## tetragonal Ga1 Ni3 Zn2 (P4/mmm), (110)-oriented surface, film 3.9 angstroms in thickness
DFT (PBE) results
E_surf: 1.4 J m⁻²

## Mg3Zn2O5 (C2/m), (100) surface, 8.6 Å film
DFT (PBEsol) results
E_surf: 2.7 J m⁻²

## 2H-Ag, (0001)-oriented surface, film 16.4 angstroms in thickness
MACE-MPA-0 (machine-learned potential) results
E_surf: 0.7 J m⁻²
experiment: Ag (Fm-3m): mean surface energy 1.14 J/m²

## orthorhombic Ta1 W1 (Cmmm), (010)-oriented surface, film 11.6 angstroms in thickness
DFT (PBE) results
E_surf: 2.7 J m⁻²

## tetragonal Co2 Fe3 Ni1 (P4/mmm), (110)-oriented surface, film 4.1 angstroms in thickness
DFT (PBEsol) results
remark: doubtful: it includes the strain energy of another functional's geometry
E_surf: 2.6 J m⁻²

## Cu2Al3 (P-3m1), (10-10) surface, 3.6 Å film
DFT (PBE) results
E_surf: 1.5 J m⁻²

## cubic Ag1 Mg1 Ti1 Tl1 (F-43m), (110)-oriented surface, film 12.0 angstroms in thickness
PET-OMat-S (machine-learned potential) results
E_surf: 0.7 J m⁻²

## rhombohedral Hg1 Mg1 Se1 Te1 (R3m), (11-20)-oriented surface, film 4.4 angstroms in thickness
SevenNet-l3i5 (machine-learned potential) results
E_surf: 0.2 J m⁻²

## monoclinic As1 Li1 Se2 (C2/m), (110)-oriented surface, film 16.2 angstroms in thickness
MACE-MPA-0 (machine-learned potential) results
E_surf: 0.1 J m⁻²

## tetragonal As4 C1 Zr4 (I4/mmm), (100)-oriented surface, film 4.6 angstroms in thickness
DFT (PBE) results
remark: doubtful: it includes the strain energy of another functional's geometry
E_surf: 0.6 J m⁻²

## Ta2CSe (Imm2), (010) surface, 8.1 Å film
DFT (r2SCAN) results
remark: doubtful: it includes the strain energy of another functional's geometry
E_surf: 2.2 J m⁻²

## orthorhombic Al2 Ni1 (Immm), (001)-oriented surface, film 12.0 angstroms in thickness
DFT (LDA) results
E_surf: 1.8 J m⁻²

## tetragonal Ge1 Ir1 Ru1 Si1 (P4mm), (110)-oriented surface, film 6.2 angstroms in thickness
SevenNet-0 (machine-learned potential) results
E_surf: 1.1 J m⁻²

## orthorhombic Hf1 Si2 Ti1 (Pmc2_1), (110)-oriented surface, film 9.0 angstroms in thickness
DFT (LDA) results
remark: doubtful: it includes the strain energy of another functional's geometry
E_surf: 2.4 J m⁻²

## rhombohedral Al1 Cu1 (R-3m), (11-20)-oriented surface, film 6.9 angstroms in thickness
DFT (PBEsol) results
E_surf: 1.3 J m⁻²

## LaAl2Ge2 (P-3m1), (11-20) surface, 6.5 Å film
PET-OMAD-S (machine-learned potential) results
E_surf: 0.9 J m⁻²

## half-Heusler NiMnSb (F-43m), (110)-oriented surface, film 8.2 angstroms in thickness
DFT (PBEsol) results
E_surf: 1.4 J m⁻²

## bcc Fe (Im-3m), (111)-oriented surface, film 4.1 angstroms in thickness
PET-OMat-S (machine-learned potential) results
E_surf: 2.7 J m⁻²
experiment: Fe (δ, Im-3m): mean surface energy 1.91 J/m² (at melting point, in argon, zero creep)

## B2 CoAl (Pm-3m), (110)-oriented surface, film 10.1 angstroms in thickness
DFT (PBE) results
E_surf: 2.1 J m⁻²

## tetragonal La1 Sb1 Te1 (P4/nmm), (100)-oriented surface, film 6.5 angstroms in thickness
DFT (PBE) results
remark: doubtful: it includes the strain energy of another functional's geometry
E_surf: 0.8 J m⁻²

## orthorhombic Al1 Cu1 H4 (Cmmm), (100)-oriented surface, film 11.8 angstroms in thickness
PBE+D3(BJ) results
remark: doubtful: it includes the strain energy of another functional's geometry
E_surf: 1.2 J m⁻²

## orthorhombic Si4 Ti1 V1 (Amm2), (010)-oriented surface, film 5.2 angstroms in thickness
BLYP results
remark: doubtful: it includes the strain energy of another functional's geometry
E_surf: 1.3 J m⁻²

## AgCrSeTe (R3m), (11-20) surface, 8.6 Å film
DFT (PBEsol) results
E_surf: 0.2 J m⁻²

## CuPt-ordered InGaAs2 (R3m), (11-20)-oriented surface, film 8.4 angstroms in thickness
DFT (r2SCAN) results
remark: doubtful: it includes the strain energy of another functional's geometry
E_surf: 0.6 J m⁻²

## cubic H1 Li1 (Fm-3m), (110)-oriented surface, film 12.6 angstroms in thickness
rSCAN results
remark: doubtful: it includes the strain energy of another functional's geometry
E_surf: 0.8 J m⁻²

## rhombohedral K1 O3 Sb1 (R-3), (11-20)-oriented surface, film 5.5 angstroms in thickness
MACE-MPA-0 (machine-learned potential) results
E_surf: 0.6 J m⁻²

## orthorhombic OsB2, (100)-oriented surface, film 5.8 angstroms in thickness
DFT (r2SCAN) results
remark: doubtful: it includes the strain energy of another functional's geometry
E_surf: 2.5 J m⁻²

## rhombohedral C1 Ge1 Si2 (R3m), (11-20)-oriented surface, film 5.2 angstroms in thickness
DFT (PBE) results
E_surf: 0.6 J m⁻²

## Mg2Ti3O8 (C2/m), (100) surface, 4.9 Å film
PBE+U results
remark: doubtful: it includes the strain energy of another functional's geometry
E_surf: 0.9 J m⁻²

## trigonal Ba1 Na2 S2 (P-3m1), (11-20)-oriented surface, film 6.8 angstroms in thickness
DFT (PBE) results
remark: doubtful: it includes the strain energy of another functional's geometry
E_surf: 0.5 J m⁻²

## monoclinic Ge1 O4 Si1 (P2_1/c), (001)-oriented surface, film 4.7 angstroms in thickness
SevenNet-0 (machine-learned potential) results
E_surf: 0.6 J m⁻²

## CaBe2Ge2 (P4/nmm), (100) surface, 8.1 Å film
SevenNet-0 (machine-learned potential) results
E_surf: 0.7 J m⁻²